Computed values

1. orthorhombic copper zinc germanium sulfide: r2SCANh calculated band gap 1.7 eV; vs experiment: band gap = 2.07 eV (wurtz-stannite, indirect, E parallel to a, extrapolated to 0 K, polarised optical absorption)
2. orthorhombic indium monosulfide: r2SCAN+rVV10 magnetic moment per atom 0.0 μ_B/atom